Simulation summary

Formula	Case	Functional	Remark	Result
a Si dangling bond (backed by two Ge and one Si) near the interface of HfO2/SiO2 on Si0.75Ge0.25(001) strained to Si	0.6 Å into the Si0.75Ge0.25 from interface 4, the lower (001) face of Si0.75Ge0.25 against SiO2, total charge +1, reaction: Si-H + H in a bond of the channel → bare Si + H2	HISS	one path at one site in one model; an end point may not be fully relaxed; the same calculation in HSE06 missed its lab check	energy of the initial state relative to the neutral dangling bond alone, H2 in the gas and a hole at the valence edge of Si0.75Ge0.25 -0.23 eV; energy of the transition state relative to the neutral dangling bond alone, H2 in the gas and a hole at the valence edge of Si0.75Ge0.25 0.66 eV
Si dangling bond back-bonded to two O atoms and one Si atom near the SiO₂/Si₀.₇₅Ge₀.₂₅(110) interface (Si₀.₇₅Ge₀.₂₅ strained to Si)	1.4 Å into the amorphous SiO2 from interface 1, total charge +1, reaction: Si-H + H in a bond of the channel → bare Si + H2	HISS	one path at one site in one model; the same calculation in HSE06 missed its lab check	energy of the initial state relative to the neutral dangling bond alone, H2 in the gas and a hole at the valence edge of Si0.75Ge0.25 -0.82 eV; energy of the transition state relative to the neutral dangling bond alone, H2 in the gas and a hole at the valence edge of Si0.75Ge0.25 0.79 eV; energy of the final state relative to the neutral dangling bond alone, H2 in the gas and a hole at the valence edge of Si0.75Ge0.25 -0.56 eV